First-principles data

When neutral antisite platinum on the cobalt sublattice (next to 2 Co, 8 Cu and 2 Pt) in orthorhombic Co2PtCu5 in Cmmm (supercell size: 32 atoms) is calculated with PBEsol+DMFT, the largest screened d-shell local moment in the paramagnetic phase is 1.658 Bohr magnetons and the largest equal-time local magnetic moment of any d shell is 1.848 Bohr magnetons.
We ran PBEsol+DMFT on hexagonal Nb6FeAs2(10-10) surface in P-62m (t_film = 6.1 Å) and found that its largest screened d-shell local moment in the paramagnetic phase is 0.216 Bohr magnetons, its largest equal-time local magnetic moment of any d shell is 1.784 Bohr magnetons and its m*/m_band is 1.189.
We ran PBEsol+DMFT on tetragonal TiVGe in P4/nmm and found that its largest screened d-shell local moment in the paramagnetic phase is 0.193 Bohr magnetons, its largest equal-time local magnetic moment of any d shell is 1.850 Bohr magnetons and its m*/m_band is 1.242.
We ran PBEsol+DMFT on cubic MnRuCoSn in F-43m and found that its largest screened d-shell local moment in the paramagnetic phase is 3.565 Bohr magnetons and its largest equal-time local magnetic moment of any d shell is 3.725 Bohr magnetons.
When tetragonal FeCoNi4S8 in I-4m2 is calculated with PBEsol+DMFT, the largest screened d-shell local moment in the paramagnetic phase is 0.424 Bohr magnetons and the largest equal-time local magnetic moment of any d shell is 1.905 Bohr magnetons.
When the (001) surface of Ni5SnAs2 in Immm (5.6 Å film) is calculated with PBEsol+DMFT, the largest screened d-shell local moment in the paramagnetic phase is 0.121 Bohr magnetons, the largest equal-time local magnetic moment of any d shell is 1.000 Bohr magnetons and the m*/m_band is 1.457.
When monoclinic V2WSi5Ge in C2 is calculated with PBEsol+DMFT, the largest screened d-shell local moment in the paramagnetic phase is 0.235 Bohr magnetons, the largest equal-time local magnetic moment of any d shell is 1.841 Bohr magnetons and the m*/m_band is 1.199.
When the (100) surface of Fe2ZnAl in I-4m2 (7.2 Å film) is calculated with PBEsol+DMFT, the largest screened d-shell local moment in the paramagnetic phase is 2.321 Bohr magnetons and the largest equal-time local magnetic moment of any d shell is 2.575 Bohr magnetons.
When KNaLiRhH6 in F-43m is calculated with PBEsol+DMFT, the largest screened d-shell local moment in the paramagnetic phase is 0.041 Bohr magnetons and the largest equal-time local magnetic moment of any d shell is 1.048 Bohr magnetons.
We ran PBEsol+DMFT on a neutral Mn vacancy in V3MnGa2C2 in P3m1 (32-atom cell) and found that its largest screened d-shell local moment in the paramagnetic phase is 1.267 Bohr magnetons and its largest equal-time local magnetic moment of any d shell is 2.289 Bohr magnetons.
We ran PBEsol+DMFT on orthorhombic YRuO3(100) surface in Pnma (t_film = 5.8 Å) and found that its largest screened d-shell local moment in the paramagnetic phase is 0.823 Bohr magnetons and its largest equal-time local magnetic moment of any d shell is 1.559 Bohr magnetons.
We ran PBEsol+DMFT on erbium substituting for magnesium (4-fold site) in trigonal Mg3Nb6O11 in P-3m1 (substitution level 1/6) and found that its largest screened d-shell local moment in the paramagnetic phase is 0.097 Bohr magnetons and its largest equal-time local magnetic moment of any d shell is 1.536 Bohr magnetons.
We ran PBEsol+DMFT on tetragonal CoPtCu2(110) surface in P4mm (t_film = 3.8 Å) and found that its largest screened d-shell local moment in the paramagnetic phase is 1.702 Bohr magnetons and its largest equal-time local magnetic moment of any d shell is 1.903 Bohr magnetons.
When inverse Heusler Mn2CoGe in F-43m is calculated with PBEsol+DMFT, the largest screened d-shell local moment in the paramagnetic phase is 2.790 Bohr magnetons and the largest equal-time local magnetic moment of any d shell is 3.112 Bohr magnetons.
When TiAuAl in F-43m is calculated with PBEsol+DMFT, the largest screened d-shell local moment in the paramagnetic phase is 0.055 Bohr magnetons and the largest equal-time local magnetic moment of any d shell is 1.638 Bohr magnetons.
When monoclinic chromium tetraphosphide(001) surface in C2/c (t_film = 5.3 Å) is calculated with PBEsol+DMFT, the largest screened d-shell local moment in the paramagnetic phase is 0.992 Bohr magnetons, the largest equal-time local magnetic moment of any d shell is 2.176 Bohr magnetons and the m*/m_band is 1.850.
We ran PBEsol+DMFT on BaSrMn2O5 in P4/mmm (remark: not the ground state) and found that its largest screened d-shell local moment in the paramagnetic phase is 3.847 Bohr magnetons and its largest equal-time local magnetic moment of any d shell is 3.943 Bohr magnetons.
When hexagonal Hf6VSb2 in P-62m is calculated with PBEsol+DMFT, the largest screened d-shell local moment in the paramagnetic phase is 0.258 Bohr magnetons, the largest equal-time local magnetic moment of any d shell is 1.881 Bohr magnetons and the m*/m_band is 1.067.
We ran PBEsol+DMFT on hexagonal TiVInC in P63mc and found that its largest screened d-shell local moment in the paramagnetic phase is 0.260 Bohr magnetons and its largest equal-time local magnetic moment of any d shell is 1.834 Bohr magnetons.
We ran PBEsol+DMFT on Ag substituting for Mn in SrCaMnSe3 in Cmcm (1 in 6) (remark: not the ground state) and found that its largest screened d-shell local moment in the paramagnetic phase is 4.701 Bohr magnetons and its largest equal-time local magnetic moment of any d shell is 4.734 Bohr magnetons.
We ran PBEsol+DMFT on orthorhombic TiAlIr2Co4 in Pmm2 and found that its largest screened d-shell local moment in the paramagnetic phase is 0.777 Bohr magnetons, its largest equal-time local magnetic moment of any d shell is 1.579 Bohr magnetons and its m*/m_band is 1.745.
When rhombohedral Co3Sn4(0001) surface in R-3m (t_film = 8.8 Å) is calculated with PBEsol+DMFT, the largest screened d-shell local moment in the paramagnetic phase is 0.292 Bohr magnetons, the largest equal-time local magnetic moment of any d shell is 1.415 Bohr magnetons and the m*/m_band is 1.412.
When V substituting for In in rock-salt InN in Fm-3m (1 in 16) is calculated with PBEsol+DMFT, the largest screened d-shell local moment in the paramagnetic phase is 2.016 Bohr magnetons and the largest equal-time local magnetic moment of any d shell is 2.264 Bohr magnetons.
When MnGa4 in R-3m is calculated with PBEsol+DMFT, the largest screened d-shell local moment in the paramagnetic phase is 0.657 Bohr magnetons and the largest equal-time local magnetic moment of any d shell is 1.988 Bohr magnetons.
When Fe substituting for Ti in Sn2TiO4 in P42/mbc (1 in 4) is calculated with PBEsol+DMFT, the largest screened d-shell local moment in the paramagnetic phase is 4.708 Bohr magnetons and the largest equal-time local magnetic moment of any d shell is 4.736 Bohr magnetons.
We ran PBEsol+DMFT on rhombohedral Ta2Mo3 in R-3m and found that its largest screened d-shell local moment in the paramagnetic phase is 0.091 Bohr magnetons and its largest equal-time local magnetic moment of any d shell is 1.740 Bohr magnetons.
We ran PBEsol+DMFT on orthorhombic CoAgAl2 in Cmme and found that its largest screened d-shell local moment in the paramagnetic phase is 0.055 Bohr magnetons, its largest equal-time local magnetic moment of any d shell is 1.344 Bohr magnetons and its m*/m_band is 1.270.
When ZrVMn4 in F-43m is calculated with PBEsol+DMFT, the largest screened d-shell local moment in the paramagnetic phase is 0.670 Bohr magnetons and the largest equal-time local magnetic moment of any d shell is 2.116 Bohr magnetons.
We ran PBEsol+DMFT on antimony substituting for germanium in cubic Fe3Ge in Fm-3m (substitution level 1/8) and found that its largest screened d-shell local moment in the paramagnetic phase is 2.426 Bohr magnetons and its largest equal-time local magnetic moment of any d shell is 2.658 Bohr magnetons.
We ran PBEsol+DMFT on a neutral copper self-interstitial in trigonal CuPtF6 in P-31c (supercell size: 48 atoms) and found that its largest screened d-shell local moment in the paramagnetic phase is 0.946 Bohr magnetons and its largest equal-time local magnetic moment of any d shell is 0.989 Bohr magnetons.
We ran PBEsol+DMFT on MnCoGa2 in I4/mmm and found that its largest screened d-shell local moment in the paramagnetic phase is 2.597 Bohr magnetons and its largest equal-time local magnetic moment of any d shell is 2.951 Bohr magnetons.
We ran PBEsol+DMFT on triclinic WVS2Se2 in P1 and found that its largest screened d-shell local moment in the paramagnetic phase is 0.360 Bohr magnetons and its largest equal-time local magnetic moment of any d shell is 1.837 Bohr magnetons.